r2SCAN+rVV10 on rescaled r2SCAN geometries gives an O interstitial defect (Oᵢ) in Ta₂C (ditantalum carbide) (P-3m1) (preferred site, O from H₂O with H₂ evolution) (remark: not checked against measurements) an E_sol (no ZPE) of 0.10 eV and an energy of dissolution (r2SCAN ZPVE included) of -0.08 eV.
optB86b-vdW on r2SCAN geometries predicts that Mo on the Nb site (Mo_Nb) in NbSi₂ (niobium disilicide) (P6₂22) (element-rich limits at μi = μi(pure element) or where a vacancy formation energy reaches zero, other compounds neglected) (remark: not checked against measurements) has a solution energy of Mo under Nb-rich conditions, relative to bulk Mo of 0.40 eV and a solution energy of Mo under Si-rich conditions, relative to bulk Mo of -1.20 eV.
RPBE on r2SCAN geometries predicts that Li on the vanadium site (Li_V) in V₂AlC (vanadium aluminium carbide) (P6₃/mmc) (remark: not checked against measurements) has a heat of solution of lithium (references: bulk Li and bulk V) of 1.84 eV.
DFT (r2SCAN) gives an Be atom inserted into amorphous Mo₂C (seeded in the largest open-volume sites and relaxed, site-averaged) (remark: not checked against measurements; a learned potential made the glass) a solution energy relative to bulk Be of -0.17 eV.
PBEsol on rescaled r2SCAN geometries predicts that the V_Al–Cl complex in NbAl₃ (niobium trialuminide) (I4/mmm) (energetically preferred Al site, Cl adjacent to 4 Nb and 8 Al, includes forming the vacancy, Cl₂ gas as the chlorine source, removed atom going to pure aluminum) (remark: not checked against measurements) has an E_sol (no ZPE) of 2.64 eV and an energy of dissolution (r2SCAN ZPVE included) of 2.65 eV.
PBEsol on r2SCAN geometries predicts that Os on Ag's site in Ag (Fm-3m) (remark: not checked against measurements) has a solution energy of Os relative to bulk Os of 2.73 eV.
rev-vdW-DF2 on r2SCAN+rVV10 geometries gives one H2 molecule in amorphous Sc₂O₃ network (at the minimum-energy site of one simulation cell, centre 2.11 Å from the closest atom of the guest-free glass, closest contact H···O = 2.06 Å) (remark: not checked against measurements; a learned potential made the glass; bonds of the glass change; for the intact gas, which may also react with the glass) an E_sol (vs. free gas, < 0 if bound) of 0.20 eV.
RPBE on r2SCAN geometries predicts that interstitial Zn in Ti2AlN (P63/mmc) (remark: not checked against measurements) has a solution energy of Zn relative to bulk Zn of 1.69 eV.
optB86b-vdW on r2SCAN geometries gives a Ga interstitial defect (Gaᵢ) in MoN (molybdenum mononitride) (Pnma) (remark: not checked against measurements; the perfect host can distort, which makes this less sure; it pushes an atom of N off its site) a solution energy of Ga relative to bulk Ga of 7.24 eV.
RPBE on r2SCAN geometries gives Ca on the Si site (Ca_Si) in Mo₃Si (trimolybdenum silicide) (Pm-3n) (remark: not checked against measurements) a heat of solution of calcium (references: bulk Ca and bulk Si) of 5.16 eV.
RPBE on r2SCAN geometries predicts that Cr on Ru's site in RuTi (Pm-3m) (remark: not checked against measurements) has a heat of solution of chromium (references: bulk Cr and bulk Ru) of 1.17 eV.
RPBE on r2SCAN geometries gives Cr on the Si site (Cr_Si) in IrSi (iridium monosilicide) (Pnma) (remark: not checked against measurements) a heat of solution of chromium (references: bulk Cr and bulk Si) of 2.32 eV.